NaBiF₄ (R-3m)
functional: DFT (LDA)
remark: doubtful
hole mass (harmonic mean over directions): 3.717 m_e

ordered In₀.₂₅Ga₀.₂₅Al₀.₅Sb (Pmm2), at a pressure of 1 GPa
functional: r2SCAN+D4
hole mass (harmonic mean over directions): 0.142 m_e

Ga2AlSb3 (Imm2)
functional: DFT (LDA)
remark: doubtful: the gap is so narrow that the bands may be inverted
hole mass (harmonic mean over directions): 0.051 m_e

ordered PbZr₀.₅Hf₀.₅O₃ (R3m)
functional: RPBE
remark: doubtful
hole mass (harmonic mean over directions): 0.965 m_e

emplectite CuBiS₂
functional: DFT-PBE
hole mass (harmonic mean over directions): 4.979 m_e

RbNaGeF₆ (P3m1)
functional: vdW-DF
remark: doubtful
hole mass (harmonic mean over directions): 7.369 m_e

antifluorite Mg₂C, uniaxial [001] strain of -1.2%
functional: DFT-PBEsol
remark: doubtful
hole mass (harmonic mean over directions): 0.392 m_e

Li2GeWO6 (P4/m)
functional: DFT-PBEsol
remark: doubtful
hole mass (harmonic mean over directions): 1.959 m_e

BaO (P4/nmm)
functional: DFT (LDA)
remark: doubtful
hole mass (harmonic mean over directions): 1.524 m_e

KInF4 (I-4m2)
functional: DFT-PBEsol
remark: doubtful
hole mass (harmonic mean over directions): 4.357 m_e

ordered Mg₀.₆Zn₀.₄S (Immm), uniaxial [010] strain of -3%
functional: DFT-PBE
remark: doubtful
hole mass (harmonic mean over directions): 0.687 m_e

CsLuC2O6 (C2/c)
functional: DFT-PBE
remark: doubtful
hole mass (harmonic mean over directions): 2.977 m_e